crystal  symmetry  functional  result
Au3K3As2  #166  r2SCAN+SOC  valence spin splitting 0.00 meV; valence spin splitting coefficient α 0.00 eV Å; conduction spin splitting 0.00 meV; conduction spin splitting coefficient α 0.00 eV Å
K2Se2O7  #15  r2SCAN+SOC  valence spin splitting 0.00 meV; valence spin splitting coefficient α 0.00 eV Å; conduction spin splitting 0.00 meV; conduction spin splitting coefficient α 0.00 eV Å
BiYO2I2  #99  r2SCAN+SOC  valence spin splitting 15 meV; valence spin splitting coefficient α 0.45 eV Å; conduction spin splitting 19 meV; conduction spin splitting coefficient α 0.58 eV Å
Tl3BiSc2Se6  C2/m  r2SCAN+SOC  valence spin splitting 0.00 meV; valence spin splitting coefficient α 0.00 eV Å; conduction spin splitting 0.00 meV; conduction spin splitting coefficient α 0.00 eV Å
Cs2LiGaCl6  P-3m1  r2SCAN+SOC  valence spin splitting 0.00 meV; valence spin splitting coefficient α 0.00 eV Å; conduction spin splitting 0.00 meV; conduction spin splitting coefficient α 0.00 eV Å
AcCs3As2O6  #164  r2SCAN+SOC  valence spin splitting 0.00 meV; valence spin splitting coefficient α 0.00 eV Å; conduction spin splitting 0.00 meV; conduction spin splitting coefficient α 0.00 eV Å
cesium tetrafluoroborate  #62  r2SCAN+SOC  valence spin splitting 0.00 meV; valence spin splitting coefficient α 0.00 eV Å; conduction spin splitting 0.00 meV; conduction spin splitting coefficient α 0.00 eV Å
C7H9Cl3GaN  #2  r2SCAN+SOC  valence spin splitting 0.00 meV; valence spin splitting coefficient α 0.00 eV Å; conduction spin splitting 0.00 meV; conduction spin splitting coefficient α 0.00 eV Å
MgCdAsO4F  #15  r2SCAN+SOC  valence spin splitting 0.00 meV; valence spin splitting coefficient α 0.00 eV Å; conduction spin splitting 0.00 meV; conduction spin splitting coefficient α 0.00 eV Å
CuRbTe  #12  r2SCAN+SOC  valence spin splitting 0.00 meV; valence spin splitting coefficient α 0.00 eV Å; conduction spin splitting 0.00 meV; conduction spin splitting coefficient α 0.00 eV Å
C12H12O6P2Pb  #15  r2SCAN+SOC  valence spin splitting 0.00 meV; valence spin splitting coefficient α 0.00 eV Å; conduction spin splitting 0.00 meV; conduction spin splitting coefficient α 0.00 eV Å
NbCuF6  #163  r2SCAN+SOC  valence spin splitting 0.00 meV; valence spin splitting coefficient α 0.00 eV Å; conduction spin splitting 0.00 meV; conduction spin splitting coefficient α 0.00 eV Å
TiP2O7  P21/c  r2SCAN+SOC  valence spin splitting 0.00 meV; valence spin splitting coefficient α 0.00 eV Å; conduction spin splitting 0.00 meV; conduction spin splitting coefficient α 0.00 eV Å
TiSr3Ge2O9  #164  r2SCAN+SOC  valence spin splitting 0.00 meV; valence spin splitting coefficient α 0.00 eV Å; conduction spin splitting 0.00 meV; conduction spin splitting coefficient α 0.00 eV Å
BeLiKCl4  #11  r2SCAN+SOC  valence spin splitting 0.00 meV; valence spin splitting coefficient α 0.00 eV Å; conduction spin splitting 0.00 meV; conduction spin splitting coefficient α 0.00 eV Å
C13H16N2O4  #2  r2SCAN+SOC  valence spin splitting 0.00 meV; valence spin splitting coefficient α 0.00 eV Å; conduction spin splitting 0.00 meV; conduction spin splitting coefficient α 0.00 eV Å
HgK3Rb3F8  #166  r2SCAN+SOC  valence spin splitting 0.00 meV; valence spin splitting coefficient α 0.00 eV Å; conduction spin splitting 0.00 meV; conduction spin splitting coefficient α 0.00 eV Å
B2S2O9  C2  r2SCAN+SOC  valence spin splitting 7 meV; conduction spin splitting 0.00 meV
BiNa2Cs4As  #187  r2SCAN+SOC  valence spin splitting 0.00 meV; conduction spin splitting 0.00 meV
Ag2KSbSe4  #121  r2SCAN+SOC  valence spin splitting 0.00 meV; valence spin splitting coefficient α 0.09 eV Å; conduction spin splitting 0.00 meV; conduction spin splitting coefficient α 0.05 eV Å
C8H7N3O4  #2  r2SCAN+SOC  valence spin splitting 0.00 meV; valence spin splitting coefficient α 0.00 eV Å; conduction spin splitting 0.00 meV; conduction spin splitting coefficient α 0.00 eV Å
C3H14Cl5N  #9  r2SCAN+SOC  valence spin splitting 12 meV; valence spin splitting coefficient α 0.15 eV Å; conduction spin splitting 0.00 meV
LaBaON  #160  r2SCAN+SOC  valence spin splitting 6 meV; valence spin splitting coefficient α 0.10 eV Å; conduction spin splitting 0.00 meV
Cs2LiAsI6  Fm-3m  r2SCAN+SOC  valence spin splitting 0.00 meV; valence spin splitting coefficient α 0.00 eV Å; conduction spin splitting 0.00 meV; conduction spin splitting coefficient α 0.00 eV Å
C21H24O11  #1  r2SCAN+SOC  valence spin splitting 3 meV; conduction spin splitting 0.00 meV
V2BiCs3O8  #164  r2SCAN+SOC  valence spin splitting 0.00 meV; valence spin splitting coefficient α 0.00 eV Å; conduction spin splitting 0.00 meV; conduction spin splitting coefficient α 0.00 eV Å
C13H16O4S2  #4  r2SCAN+SOC  valence spin splitting 1 meV; conduction spin splitting 0.00 meV
Ba3S4Br2  #15  r2SCAN+SOC  valence spin splitting 0.00 meV; valence spin splitting coefficient α 0.00 eV Å; conduction spin splitting 0.00 meV; conduction spin splitting coefficient α 0.00 eV Å
IrGaSe3  #62  r2SCAN+SOC  valence spin splitting 0.00 meV; valence spin splitting coefficient α 0.00 eV Å; conduction spin splitting 0.00 meV; conduction spin splitting coefficient α 0.00 eV Å
NbBa2TlO6  #87  r2SCAN+SOC  valence spin splitting 0.00 meV; valence spin splitting coefficient α 0.00 eV Å; conduction spin splitting 0.00 meV; conduction spin splitting coefficient α 0.00 eV Å
In2ScBiO6  #146  r2SCAN+SOC  valence spin splitting 4 meV; conduction spin splitting 130 meV; conduction spin splitting coefficient α 0.63 eV Å
TiPb3O5  #4  r2SCAN+SOC  valence spin splitting 10 meV; valence spin splitting coefficient α 0.16 eV Å; conduction spin splitting 24 meV